compound, case, theory, remark, energy of the molecule beside the bond before it reacts (relative to the free gas and the empty glass) [eV]
hydrogenated amorphous silicon carbide (SiC:H) with 42% H (modelled as Si40C44H60), "reaction Si-Si + H2 → Si-H + H-Si of one molecule with one Si-Si bond, at one 2.28 Å bond picked as typical, with the attacked Si bonded to 2 C and 2 Si, and the leaving Si to 3 C and 1 Si at angles of 103°, 112° and 117° to the bond", r2SCAN+rVV10, not checked against measurements; the glass is a bond-switching model, 0.12
organosilicate glass (SiCOH) with two methyl groups to three Si (modelled as Si27C18O45H54), "reaction Si-CH3 + HBr → Si-Br + CH4 of one molecule with one Si-CH3 bond, at one 1.85 Å bond picked for a low product, with the attacked Si bonded to 3 O and 1 C, and the leaving C to 3 H and 1 Si at angles of 111°, 111° and 111° to the bond", r2SCAN+rVV10, not checked against measurements; the glass is a bond-switching model, -0.11
amorphous SiBCN with 8% H (modelled as Si28B24N54C8H10), "reaction Si-N + NH3 → Si-NH2 + H-N of one molecule with one Si-N bond, at one 1.75 Å bond picked as typical, with the attacked Si bonded to 4 N, and the leaving N to 3 Si at angles of 99° and 125° to the bond", r2SCAN on r2SCAN+rVV10 geometries, not checked against measurements; the glass is a bond-switching model; this glass's gap and easiest reactions may be those of defects, -0.39
"a-SiCN:H (39 at.% H, Si36N22C28H54)", "reaction Si-H + H2S → Si-SH + H2 of one molecule with one Si-H bond, at one 1.5 Å bond picked for a low product, with the attacked Si bonded to 1 H, 1 N and 2 C, and the leaving H to 1 Si", PBE0-D3(BJ) on r2SCAN+rVV10 geometries, not checked against measurements; the glass is a bond-switching model, -0.47
amorphous ZrSiO4, "reaction Zr-O + H2O → Zr-OH + H-O of one molecule with one Zr-O bond, at one 2.12 Å bond picked as typical, with the attacked Zr bonded to 7 O, and the leaving O to 3 Zr at angles of 109° and 132° to the bond", r2SCAN on r2SCAN+rVV10 geometries, not checked against measurements; a learned potential made the glass; other bonds change too; the search is unsure in glasses with a metal; includes a lasting rearrangement of the glass, -1.08
amorphous SiOCN with 11% H (modelled as Si40O40N18C10H14), "reaction Si-C + H2 → Si-H + H-C of one molecule with one Si-C bond, at one 1.99 Å bond picked for a low transition state, with the attacked Si bonded to 2 O, 1 N and 1 C, and the leaving C to 4 Si at angles of 101°, 109° and 119° to the bond", rev-vdW-DF2 on r2SCAN+rVV10 geometries, not checked against measurements; the glass is a bond-switching model, -0.15
PSG with a 1:8 P:Si atomic ratio (modeled as Si32P4O74), "reaction P=O + HF → P(F)-OH of one molecule with one P=O bond, at one 1.45 Å bond picked as typical, with the attacked P bonded to O at 1.45, O at 1.57, O at 1.57 and O at 1.58 Å, and the double bond's O to 1 P", r2SCAN+rVV10, not checked against measurements; the glass is a bond-switching model, -0.80
vitreous Y2Si2O7, "reaction Si-O + H2O → Si-OH + H-O of one molecule with one Si-O bond, at one 1.66 Å bond picked as typical, with the attacked Si bonded to 4 O, and the leaving O to 1 Si and 2 Y at angles of 99° and 126° to the bond", rev-vdW-DF2 on r2SCAN+rVV10 geometries, not checked against measurements; a learned potential made the glass; other bonds change too; the search is unsure in glasses with a metal, 0.65